Calculated properties

| Crystal | Space group | Case | experiment | Theory | Remark | Result |
|---|---|---|---|---|---|---|
| tetragonal CuZnAuSiTe4 | I-4, no. 82 | temperature: 300, bands: hse06, carriers: electrons, doping: 19 | - | AMSET without the carriers' screening of phonons (r2SCAN's bands fitted to HSE06's, with spin-orbit coupling) | - | n-type carrier mobility at room temperature computed with AMSET 1036 cm²/(V s); AMSET electron mobility along the second-best axis at room temperature 1036 cm²/(V s); polar optical phonon (POP) fraction of intrinsic electron scattering at room temperature 93 %; electron POP scattering rate at room temperature (undoped crystal) 11.4 per ps; AMSET-calculated mobility at room temperature for an electron concentration of 10¹⁹ cm⁻³ 331 cm²/(V s); electrical conductivity at an electron concentration of 10¹⁹ cm⁻³ and 300 K (AMSET) 531 S/cm |
| cubic Na4Sr(CN2)3 | Im-3m, no. 229 | - | - | r2SCAN meta-GGA | - | magnetization M 0.0 Bohr magnetons per atom |
| Mg3P2 | P-3m1 | - | - | r2SCAN with independent particles and G0W0's gap, at 589 nm | - | optical birefringence at λ = 589 nm (provided ħω is below the direct bandgap) 0.149; sub-direct-gap refractive index n(589 nm) 3.00 |
| CeCo4B4-type HoRh4B4 | - | - | - | r2SCAN meta-GGA | - | r2SCAN logarithmically averaged phonon energy ħω_log 17.7 meV; r2SCAN London penetration depth λL in the clean limit 74 nm; clean-limit coherence length (r2SCAN) 16 nm; r2SCAN superconducting gap anisotropy on the Fermi surface 35 %; λep⟨(ħω)²⟩ with the r²SCAN functional 860 meV²; μ₀H_c(0 K) 205 mT |
| MgTiO2F2 | Cmmm | - | - | r2SCAN meta-GGA | - | maximum zone-center phonon frequency without the nonanalytic correction 744 cm^-1 |
| (010) orthorhombic TlNbSe3 surface | Cmc2_1, no. 36 | - | - | r2SCAN+rVV10 | - | surface energy per unit area 0.2 J/m^2 |
| rhombohedral Ag2NbSbO6 | R-3, no. 148 | - | - | r2SCAN with the gap of HSE06, with independent particles | - | Im(ñ) of the film at 193 nm 1.22; Re(ñ) of the film at 193 nm 2.48 |
| (100) monoclinic TiWO4 surface | P2_1/m, no. 11 | - | - | r2SCAN meta-GGA | - | workfunction 6.1 eV |
| K2MnV2O7 | P-421m | temperature: 300 | - | r2SCAN+rVV10 | without scattering by spins | maximum directional lattice thermal conductivity at room temperature from the Boltzmann transport equation with r2SCAN 1.09 W m-1 K-1; direction-averaged phonon thermal conductivity of the isotopically pure crystal at room temperature from the Boltzmann transport equation with r2SCAN 0.92 W m-1 K-1; κ_lat along the a axis at room temperature from the phonon Boltzmann equation in r2SCAN 1.09 W m-1 K-1; BTE-calculated b-direction phonon thermal conductivity κph at room temperature in r2SCAN 1.09 W m-1 K-1; c-axis phonon thermal conductivity κph at room temperature (Boltzmann transport equation, r²SCAN meta-GGA) 0.57 W m-1 K-1 |
| monoclinic Mn3Al18C11 | P2/c, no. 13 | - | - | r2SCAN meta-GGA | the magnetic order is undecided | magnetization M 0.3 Bohr magnetons per atom |
| tetragonal CdZnI4 | I4_1cd, no. 110 | temperature: 300 | - | Boltzmann equation in r2SCAN | - | κl,avg (300 K, phonon BTE, r2SCAN) 0.18 W m-1 K-1; lattice thermal conductivity along the least conductive direction at room temperature (BTE, r2SCAN) 0.16 W m-1 K-1; κL anisotropy (max/min) at room temperature from the r²SCAN phonon BTE 1.50; mean fractional phonon linewidth ⟨Γ/ω⟩ at room temperature from r²SCAN 4.5 %; relative coherence contribution to the lattice thermal conductivity at room temperature (r2SCAN) 47 % |
| CuO | P42/mmc | temperature: 300 | CuO (C2/c): thermal conductivity = 13.5 W/(m K) (298 K) | Boltzmann equation in r2SCAN+U | without scattering by spins | isotropically averaged lattice contribution to the thermal conductivity at room temperature (DFT+U, r2SCAN functional) 55.9 W m-1 K-1; lattice thermal conductivity along the least conductive direction at room temperature (BTE, r2SCAN+U) 32.40 W m-1 K-1; lattice thermal conductivity anisotropy κ_max/κ_min at room temperature (r2SCAN+U, BTE) 2.09 |
| cubic PaRhSn | F-43m, no. 216 | - | - | r2SCAN meta-GGA | - | formation energy per atom -0.7 eV per atom |
| rhombohedral Be2AlF7 | R-3, no. 148 | - | - | r2SCAN meta-GGA | - | shear modulus G 29 GPa; modulus of elasticity in tension 66 GPa |
| Be2GeSiP4 | Pc | - | - | r2SCAN meta-GGA | - | calculated energy gap 1.4 eV |
| tetragonal HgZnGeTe4 | I-4, no. 82 | temperature: 600, bands: hse06, carriers: electrons, doping: 19 | - | perturbation theory (r2SCAN) | - | electronic contribution to the dielectric constant as entered in AMSET 10.1 |
| MnPd2F6 | C2/m | - | - | r2SCAN+U | - | volumetric mass density 5.11 g/cm3 |
| monoclinic PdUS2 | P2_1/c, no. 14 | - | - | r2SCAN, with PBEsol+U's ε∞ | - | static dielectric constant 43 |
| PrOs2 | P63/mmc | - | saturation moment per atom = 0.487 μB | r2SCAN meta-GGA | 4f moments left out | magnetization M 0.0 Bohr magnetons per atom |
| rhombohedral ZnCoS2 | R3m, no. 160 | - | - | HSE06 hybrid DFT | - | calculated energy gap 2.5 eV |
| triclinic NaAgCu2O4 | P-1, no. 2 | - | - | r2SCAN+U | - | volumetric mass density 5.84 g/cm3; formation energy ΔEcp relative to the most competing phases 54 meV per atom |
| tetragonal Tb2InGe2 | P4/mbm, no. 127 | - | - | r2SCAN meta-GGA | - | formation energy per atom -0.8 eV per atom |
| cubic Tl2SbTe | Fm-3m, no. 225 | - | - | r2SCAN meta-GGA | - | volumetric mass density 9.02 g/cm3; formation energy ΔEcp relative to the most competing phases 356 meV per atom; crystal binding energy relative to isolated atoms 2.16 eV per atom; density of states at the Fermi energy 0.63 per eV per atom |
| monoclinic Tm26S33 | Cm, no. 8 | wavelength: 633, thickness: 10 | - | r2SCAN, for the best-conducting or the mean polarisation | - | first plasmon energy Ep (best-conducting or mean polarisation) 1.92 eV |